Within PBEsol+U, monoclinic CaCoS₂O₈ (C2/m, monoclinic) is found to have a net spin moment of 0.25 μB/atom.

hexagonal Ti₂PtAl₃ (P6₃/mmc, hexagonal) (under biaxial strain of +1% in the (0001) plane) was studied in PBEsol+SOC (remark: doubtful), where its net spin moment equals 0.08 μB/atom.

Within GGA-PBEsol, MnFeRhGe (F-43m) is found to have a net spin moment of 1.01 μB/atom.

MgMnCo2 (R-3m) was studied in HSE06, where its net spin moment equals 0.87 μB/atom.

tetragonal Mn₄CuAl₅ (P4/mmm, tetragonal) was studied in TASK, where its net spin moment equals 1.26 μB/atom.

Within TM, RuCo4Ni5 (P3m1) is found to have a net spin moment of 0.94 μB/atom.

tetragonal Mn₃Ni₂ (P4/mmm, tetragonal) was studied in r²SCAN (remark: doubtful: it relaxed to a cell whose proportions differ from the given one's by over 8%), where its net spin moment equals 2.16 μB/atom.

Within GGA-PBEsol, tetragonal FePd₉Zn₂ (P4/mmm, tetragonal) is found to have a net spin moment of 0.33 μB/atom.

LaCrH6 (R-3m) was studied in DD-r2SCANH (remark: not the ground state), where its net spin moment equals 0.38 μB/atom.

Within optPBE-vdW, L12 Fe₃Ga (uniaxially strained by -0.75% along [111]) is found to have a net spin moment of 1.74 μB/atom.

MnPdP (Pmmn) (spins parallel) was studied in r²SCAN, where its net spin moment equals 0.65 μB/atom.

Within GGA-PBEsol, orthorhombic CsUTiTe₅ (Pmma, orthorhombic) (under biaxial strain of +2.4% in the (001) plane) is found to have a net spin moment of 0.24 μB/atom.